Q: What does PBEsol+D3 give for Mg$_{3}$CdZn$_{4}$S$_{8}$ (P3m1)?
A: The mean electron effective mass is 0.19 m_e.

Q: What does PBEsol+SOC give for Rb2PoCl6 (Fm-3m)?
A: The mean electron effective mass is 1.26 m_e.